A surface Al atom (bonded to 3 N and F; 1.8 Å below the adsorbate-free surface's top heavy atom) beside intact adsorbed BCl3 on AlN(0001) with 3/4 ML of F (1 ML = one per top-layer Al atom) (areal coverage of 1.00 per square nanometer) was studied in PBEsol ΔSCF on r²SCAN+rVV10 geometries (remark: its lab check passed, but had no case like this; the slab has an unscreened polarization field; the slab's own field lowers the top's lines by roughly 0.55 eV against the substrate's; its calibration, in a metal, may not carry over; a bond of the surface opens), where its Al 2p3/2 binding energy (referenced to the vacuum level of the adsorbate-free surface, calibrated to one measured line) equals 80.74 eV.
Within r²SCAN ΔSCF on r²SCAN+rVV10 geometries, a surface Al atom (bonded to 4 O, and to Cl of the adsorbate; 1.0 Å below the adsorbate-free surface's top heavy atom) beside reacted BCl3 (split into BCl2 (on Al and O) and Cl (on Al)) on clean surface of Al2O3 in the amorphous phase (areal coverage of 0.90 per square nanometer) (remark: its lab check passed, but had no case like this; one small patch, and a learned potential made the glass; its calibration, in a metal, may not carry over; other products may be lower) is found to have an Al 2p3/2 binding energy (referenced to the vacuum level of the adsorbate-free surface, calibrated to one measured line) of 80.61 eV.
Within r²SCAN ΔSCF on r²SCAN+rVV10 geometries, a surface Al atom (bonded to 9 Al, and to O of the adsorbate; level with the adsorbate-free surface's top heavy atom; one of 2 alike) beside reacted H2O2 (split into H2O (on Al) and O (on Al)) on bare Al(111) (coverage 0.91 per nm²) (remark: its lab check passed, but had no case like this; other products may be lower) is found to have an Al 2p3/2 binding energy (referenced to the Fermi level, calibrated to one measured line) of 73.11 eV, an Al 2p3/2 CLS relative to the substrate component of 0.46 eV, an Al 2p3/2 XPS shift due to initial-state effects, measured from the substrate's own peak of 0.36 eV and an Al 2p3/2 final-state shift vs. the substrate line of 0.10 eV.